Ti2ZnC MAX phase was studied in PBEsol, Reuss's bound at 300 K, where its BR (300 K, PBEsol) equals 125 GPa.
NdRh3B [Pm-3m] was studied in PBEsol, Reuss's bound at 300 K, where its BR (300 K, PBEsol) equals 186 GPa.
LiTlI2 [I4/mcm, #140] was studied in PBEsol, Reuss's bound at 300 K, where its BR (300 K, PBEsol) equals 17 GPa.
Within PBEsol, Reuss's bound at 300 K, Y2Au2Pb [P42/mnm, #136] is found to have a BR (300 K, PBEsol) of 79.8 GPa.
D024 TiPd3 [P63/mmc, #194] was studied in PBEsol, Reuss's bound at 300 K, where its BR (300 K, PBEsol) equals 197.9 GPa.
B1 zirconium nitride was studied in PBEsol, Reuss's bound at 300 K, where its BR (300 K, PBEsol) equals 260.1 GPa. In the lab, ZrN (Fm-3m) shows a bulk modulus of 248 GPa.
MoNiP2 [P63/mmc] was studied in PBEsol, Reuss's bound at 300 K, where its BR (300 K, PBEsol) equals 202.7 GPa.
Within PBEsol, Reuss's bound at 300 K, Th5SiBi3 [P63/mcm, #193] is found to have a BR (300 K, PBEsol) of 82.9 GPa.
Ac3Po4 [I-43d] was studied in PBEsol, Reuss's bound at 300 K, where its BR (300 K, PBEsol) equals 46.2 GPa.
Within PBEsol, Reuss's bound at 300 K, Hf3ZrHg5 [I4mm, #107] is found to have a BR (300 K, PBEsol) of 109.2 GPa.
NbBe2B2 [I4/mmm, #139] was studied in PBEsol, Reuss's bound at 300 K, where its BR (300 K, PBEsol) equals 211.9 GPa.
Within PBEsol, Reuss's bound at 300 K, B2 NiGa [Pm-3m] is found to have a BR (300 K, PBEsol) of 163.5 GPa.
Within PBEsol, Reuss's bound at 300 K, Al4NbCN4 [P3m1] is found to have a BR (300 K, PBEsol) of 210.9 GPa.
Within PBEsol, Reuss's bound at 300 K, LiCuAl [P-62m] is found to have a BR (300 K, PBEsol) of 73 GPa.
LaOs4Sb12 [Im-3] was studied in PBEsol, Reuss's bound at 300 K, where its BR (300 K, PBEsol) equals 108.1 GPa.
Within PBEsol, Reuss's bound at 300 K, NaAu2Si2 [I4/mmm] is found to have a BR (300 K, PBEsol) of 83 GPa.
Th2Mo2C3 [C2/m, #12] was studied in PBEsol, Reuss's bound at 300 K, where its BR (300 K, PBEsol) equals 168 GPa.
Within PBEsol, Reuss's bound at 300 K, YRu2B2 [I4/mmm, #139] is found to have a BR (300 K, PBEsol) of 95.1 GPa.
Within PBEsol, Reuss's bound at 300 K, LaB2C2 [I4/mcm, #140] is found to have a BR (300 K, PBEsol) of 152 GPa.
Within PBEsol, Reuss's bound at 300 K, Heusler Ru2MnSb is found to have a BR (300 K, PBEsol) of 215.8 GPa.
AcRu4P12 [Im-3] was studied in PBEsol, Reuss's bound at 300 K, where its BR (300 K, PBEsol) equals 171.7 GPa.
Within PBEsol, Reuss's bound at 300 K, Hf2ZrSnN [Cmcm, #63] is found to have a BR (300 K, PBEsol) of 146 GPa.
Within PBEsol, Reuss's bound at 300 K, HoMg [Pm-3m] is found to have a BR (300 K, PBEsol) of 43 GPa.
Rh2Te3 [R-3c, #167] was studied in PBEsol, Reuss's bound at 300 K, where its BR (300 K, PBEsol) equals 105 GPa.